DFT results

| Compound | Space group | Theory | Result |
|---|---|---|---|
| Sr2Rh12Si7 | P-6 | r²SCAN | V/N 15.1 A^3/atom |
| Sc2GeAs | Cmcm | phonons alone in r²SCAN, at 300 K | r2SCAN electron mean free path at 300 K, including any spin-orbit correction 9.7 nm; electron-phonon resistivity ρe-ph at T = 300 K 34.53 uOhm cm |